Formula; Case; Functional; Remark; Result
Zn at the Σ13 (510)[001] symmetric tilt grain boundary in bcc Mo; solute coverage of one atom per 0.76 nm²; r²SCAN; only its sign was checked against measurements; "Rice-Wang change in the work of separation per solute atom (negative if embrittling) (solute at its most stable site on either fracture surface) -1.25 eV; change in the work of separation per area (solute at its most stable site on either fracture surface) -0.26 J/m²"
W solute at the Σ5(310)[001] STGB in fcc Cu; solute coverage of one atom per 0.81 nm²; PBEsol; only its sign in r2SCAN was checked against measurements; Rice-Wang change in the work of separation per solute atom (negative if embrittling) (solute left where the cleavage finds it) 1.77 eV
C in hcp Ru at the symmetric tilt grain boundary with boundary plane (11-23) and rotation axis [1-100]; solute coverage of one atom per 0.83 nm²; PBEsol; only its sign in r2SCAN was checked against measurements; Rice-Wang change in the work of separation per solute atom (negative if embrittling) (solute at its most stable site on either fracture surface) -0.56 eV
Si impurity at the Sigma 3 (111) symmetric tilt boundary about [1-10] in bcc W; solute coverage of one atom per 0.70 nm²; r²SCAN; only its sign was checked against measurements; "Rice-Wang change in the work of separation per solute atom (negative if embrittling) (solute left where the cleavage finds it) -0.50 eV; change in the work of separation per area (solute left where the cleavage finds it) -0.12 J/m²"
Cl solute at the Σ5(210)[001] STGB in fcc Ir; solute coverage of one atom per 0.83 nm²; PBEsol; "only its sign in r2SCAN was checked against measurements; the fracture surfaces are metastable"; Rice-Wang change in the work of separation per solute atom (negative if embrittling) (solute at its most stable site on either fracture surface) -5.19 eV
P-doped Σ9 (221)[1-10] symmetric tilt grain boundary of fcc Rh; solute coverage of one atom per 0.87 nm²; PBEsol; only its sign in r2SCAN was checked against measurements; Rice-Wang change in the work of separation per solute atom (negative if embrittling) (solute at its most stable site on either fracture surface) -0.53 eV
Mo(110)/BCC Ta(110) coincidence interface doped with N; one solute per 0.63 nm² of interface, lattice-matched at 9:8 surface cells with a 19.5° twist, mismatch strain of 1.1% and 1.1% taken up by Ta; PBEsol; "the same calculation in r2SCAN missed its lab check; an idealized interface, with no sites tried inside the Ta; an atom of the conductor has entered the other material"; Rice-Wang change in the work of separation per solute atom (negative if embrittling) (solute on the Ta fracture surface) -1.66 eV
interfacial O in the Rh(111)/N-TaN(0001) coincidence interface (N-terminated TaN, WC structure type); A = 1.00 nm² per solute, coincidence lattice of 16:13 surface meshes, azimuthal rotation 13.9°, TaN strained by 1.5% and 1.5%; RPBE; "the same calculation in r2SCAN missed its lab check; an idealized interface, with no sites tried inside the TaN; the fracture surfaces are metastable"; Rice-Wang change in the work of separation per solute atom (negative if embrittling) (solute on the Rh fracture surface) -1.85 eV
interstitial C at the Σ5 (310)[001] symmetric tilt grain boundary in θ-CuAl2; solute coverage of one atom per 0.91 nm²; PBEsol; not checked against measurements; Rice-Wang change in the work of separation per solute atom (negative if embrittling) (solute left where the cleavage finds it) -0.39 eV
Co at the Cu(111)/B1-TaN(111) CSL interface (Ta termination); A = 0.72 nm² per solute, coincidence lattice of 13:9 surface meshes, azimuthal rotation 13.9°, TaN strained by -2.3% and -2.3%; PBEsol; "the same calculation in r2SCAN missed its lab check; an idealized interface, with no sites tried inside the TaN; the partner has distorted; the conductor would break within itself first"; Rice-Wang change in the work of separation per solute atom (negative if embrittling) (solute on the Cu fracture surface) 0.44 eV